Calculations on MoRuP (space group Pnma) with r²SCAN yield a 58.4 nm reflectivity calculated with time-dependent DFT of 38.6 %, a 30.4 nm reflectivity calculated with time-dependent DFT of 1.1 %, a TDDFT absorption depth at 58.4 nm of 5.9 nm and a TDDFT absorption depth at 30.4 nm of 12.1 nm.
Calculations on aluminium monosulfide (space group Pnnm) with r²SCAN yield a 58.4 nm reflectivity calculated with time-dependent DFT of 5.3 %, a 30.4 nm reflectivity calculated with time-dependent DFT of 0.17 %, a TDDFT absorption depth at 58.4 nm of 29.0 nm and a TDDFT absorption depth at 30.4 nm of 426.7 nm.
With r²SCAN, we obtain for LiSiBS4 (space group I-4) a 58.4 nm reflectivity calculated with time-dependent DFT of 14.1 %, a 30.4 nm reflectivity calculated with time-dependent DFT of 0.28 %, a TDDFT absorption depth at 58.4 nm of 15.7 nm, a TDDFT absorption depth at 30.4 nm of 236.1 nm and a ratio of the absorption depth at 30.4 nm to that at 58.4 nm of 15.0.
With r²SCAN, we obtain for V2Os6C (space group P-3m1) a 58.4 nm reflectivity calculated with time-dependent DFT of 38.0 %, a 30.4 nm reflectivity calculated with time-dependent DFT of 0.99 %, a TDDFT absorption depth at 58.4 nm of 4.0 nm and a TDDFT absorption depth at 30.4 nm of 19.7 nm.
With r²SCAN, we obtain for vanadium(IV) sulfide (space group I-4m2) a 58.4 nm reflectivity calculated with time-dependent DFT of 27.6 %, a 30.4 nm reflectivity calculated with time-dependent DFT of 0.12 %, a TDDFT absorption depth at 58.4 nm of 9.2 nm and a TDDFT absorption depth at 30.4 nm of 92.1 nm.
With r²SCAN, we obtain for CrRuB8 (space group Fdd2) a 58.4 nm reflectivity calculated with time-dependent DFT of 36.6 %, a 30.4 nm reflectivity calculated with time-dependent DFT of 1.18 %, a TDDFT absorption depth at 58.4 nm of 6.3 nm and a TDDFT absorption depth at 30.4 nm of 30.6 nm.
With r²SCAN, we obtain for Re3Os4Pt (space group P-6m2) a 58.4 nm reflectivity calculated with time-dependent DFT of 42.1 %, a 30.4 nm reflectivity calculated with time-dependent DFT of 1.12 %, a TDDFT absorption depth at 58.4 nm of 3.6 nm and a TDDFT absorption depth at 30.4 nm of 21.6 nm.
With r²SCAN, we obtain for Re6OsPt (space group P-6m2) a 58.4 nm reflectivity calculated with time-dependent DFT of 44.6 %, a 30.4 nm reflectivity calculated with time-dependent DFT of 0.54 %, a TDDFT absorption depth at 58.4 nm of 3.8 nm and a TDDFT absorption depth at 30.4 nm of 27.7 nm.
With r²SCAN, we obtain for W5IrC4 (space group P-6m2) a 58.4 nm reflectivity calculated with time-dependent DFT of 37.9 %, a 30.4 nm reflectivity calculated with time-dependent DFT of 0.62 %, a TDDFT absorption depth at 58.4 nm of 4.8 nm and a TDDFT absorption depth at 30.4 nm of 16.1 nm.
Calculations on Th4CHS (space group Imma) with LDA yield a 58.4 nm reflectivity calculated with time-dependent DFT of 4.9 %, a 30.4 nm reflectivity calculated with time-dependent DFT of 1.28 %, a TDDFT absorption depth at 58.4 nm of 11.4 nm and a TDDFT absorption depth at 30.4 nm of 22.8 nm.
Calculations on Re2BeB3 (space group P3m1) with r²SCAN yield a 58.4 nm reflectivity calculated with time-dependent DFT of 44.6 %, a 30.4 nm reflectivity calculated with time-dependent DFT of 0.68 %, a TDDFT absorption depth at 58.4 nm of 5.8 nm and a TDDFT absorption depth at 30.4 nm of 48.0 nm.
Calculations on WRe14Ru (space group P-6m2) with r²SCAN yield a 58.4 nm reflectivity calculated with time-dependent DFT of 49.5 %, a 30.4 nm reflectivity calculated with time-dependent DFT of 0.25 %, a TDDFT absorption depth at 58.4 nm of 4.0 nm and a TDDFT absorption depth at 30.4 nm of 33.5 nm.
Calculations on MoRu3B4 (space group P-6m2) with r²SCAN yield a 58.4 nm reflectivity calculated with time-dependent DFT of 32.0 %, a 30.4 nm reflectivity calculated with time-dependent DFT of 1.29 %, a TDDFT absorption depth at 58.4 nm of 5.1 nm and a TDDFT absorption depth at 30.4 nm of 15.5 nm.
With r²SCAN, we obtain for Mn5Sc2S8 (space group I4/mmm) a 58.4 nm reflectivity calculated with time-dependent DFT of 10.9 %, a 30.4 nm reflectivity calculated with time-dependent DFT of 0.37 %, a TDDFT absorption depth at 58.4 nm of 15.1 nm and a TDDFT absorption depth at 30.4 nm of 27.5 nm.
With r²SCAN, we obtain for WMoRu2 (space group Pmm2) a 58.4 nm reflectivity calculated with time-dependent DFT of 36.5 %, a 30.4 nm reflectivity calculated with time-dependent DFT of 1.33 %, a TDDFT absorption depth at 58.4 nm of 4.4 nm and a TDDFT absorption depth at 30.4 nm of 10.4 nm.
Calculations on Ru2B (space group P42/mnm) with r²SCAN yield a 58.4 nm reflectivity calculated with time-dependent DFT of 24.4 %, a 30.4 nm reflectivity calculated with time-dependent DFT of 0.99 %, a TDDFT absorption depth at 58.4 nm of 5.6 nm and a TDDFT absorption depth at 30.4 nm of 20.0 nm.
With r²SCAN, we obtain for LuYMgS4 (space group Imma) a 58.4 nm reflectivity calculated with time-dependent DFT of 5.1 %, a 30.4 nm reflectivity calculated with time-dependent DFT of 0.52 %, a TDDFT absorption depth at 58.4 nm of 26.3 nm and a TDDFT absorption depth at 30.4 nm of 28.8 nm.
With LDA, we obtain for WRuOs (space group Cmcm) a 58.4 nm reflectivity calculated with time-dependent DFT of 39.6 %, a 30.4 nm reflectivity calculated with time-dependent DFT of 0.66 %, a TDDFT absorption depth at 58.4 nm of 4.1 nm and a TDDFT absorption depth at 30.4 nm of 16.1 nm.
With r²SCAN, we obtain for Re8OsPt (space group Pm) a 58.4 nm reflectivity calculated with time-dependent DFT of 45.8 %, a 30.4 nm reflectivity calculated with time-dependent DFT of 0.45 %, a TDDFT absorption depth at 58.4 nm of 3.9 nm and a TDDFT absorption depth at 30.4 nm of 29.0 nm.
Calculations on WReB4 (space group Pmma) with r²SCAN yield a 58.4 nm reflectivity calculated with time-dependent DFT of 51.2 %, a 30.4 nm reflectivity calculated with time-dependent DFT of 0.66 %, a TDDFT absorption depth at 58.4 nm of 5.5 nm and a TDDFT absorption depth at 30.4 nm of 30.4 nm.
Calculations on lanthanum monosulphide (space group P63/mmc) with LDA yield a 58.4 nm reflectivity calculated with time-dependent DFT of 6.5 %, a 30.4 nm reflectivity calculated with time-dependent DFT of 0.95 %, a TDDFT absorption depth at 58.4 nm of 9.4 nm and a TDDFT absorption depth at 30.4 nm of 42.6 nm.
Calculations on V4S7 (space group P-3) with r²SCAN yield a 58.4 nm reflectivity calculated with time-dependent DFT of 27.7 %, a 30.4 nm reflectivity calculated with time-dependent DFT of 0.12 %, a TDDFT absorption depth at 58.4 nm of 9.4 nm and a TDDFT absorption depth at 30.4 nm of 77.9 nm.
With r²SCAN, we obtain for MgBeSiS4 (space group I-4) a 58.4 nm reflectivity calculated with time-dependent DFT of 10.6 %, a 30.4 nm reflectivity calculated with time-dependent DFT of 0.21 %, a TDDFT absorption depth at 58.4 nm of 19.4 nm and a TDDFT absorption depth at 30.4 nm of 354.2 nm.
With LDA, we obtain for Re2RuB6 (space group Cmcm) a 58.4 nm reflectivity calculated with time-dependent DFT of 40.8 %, a 30.4 nm reflectivity calculated with time-dependent DFT of 0.95 %, a TDDFT absorption depth at 58.4 nm of 5.5 nm and a TDDFT absorption depth at 30.4 nm of 35.6 nm.